Computed values

r2SCAN predicts that PdAsP [P213, No. 198] has a formation enthalpy of -0.37 eV/atom.
r2SCAN+rVV10 gives the (111) surface of half-Heusler NbRuSb [F-43m] (remark: may be polar) a surface energy of 2.23 J/m2.
HSE06 predicts that Ga4SbAs3 [Pmn21, No. 31] has a calculated E_g^dir of 1.12 eV. In the lab, GaAs0.75Sb0.25 (alloy, F-43m) shows a band gap of 1.08 eV (film, 300 K, photoemission).
HSE (33% exact exchange) defect energies in mass action gives GaAs:Be ([Be] = 10^19.85 cm⁻³, growth temperature 850 °C, anion share 0.5) a log10 hole carrier concentration (cm-3) of 19.85 and a dopant chemical potential relative to saturation of -0.0941 eV.
r2SCAN gives a (111) slab of MnWB [Pnma, No. 62] a work function Φ of 4.70 eV.
r2SCAN+rVV10 predicts that CsPaO3 [Cmmm] has a calculated band gap E_g of 3.28 eV.
r2SCAN predicts that CdPd2Ca2 [Immm, No. 71] has a formation enthalpy of -0.68 eV/atom.
r2SCAN gives delafossite InAgO2 a r2SCAN electronic dielectric constant of 5.08.
r2SCAN predicts that InPO4 [I41/amd, No. 141] has a calculated E_g^dir of 3.97 eV.
VASP (HSE06 on PBE+U geometries) gives Hg in Al17Ga13In6N36 a DLTS peak temperature T_m of 545 K, a luminescence photon energy of 2.08 eV and a radiative capture coefficient for electrons of 0.225 10⁻¹³ cm³/s.
r2SCAN predicts that ThGa3N [P4/nmm] has a formation enthalpy of -0.73 eV/atom.
r2SCAN+rVV10 predicts that AcPt2Pb [Pmma] (remark: metallic, and in good metals electrons carry most of the heat) has a mean sound velocity (Debye average) of 1.64 km/s, a longitudinal sound velocity along the fastest direction of 3.41 km/s, a minimum sound velocity over all directions of 1.07 km/s, a polycrystalline acoustic impedance of 42.6 MRayl and a κ_min (Cahill, 300 K) of 0.39 W m⁻¹ K⁻¹.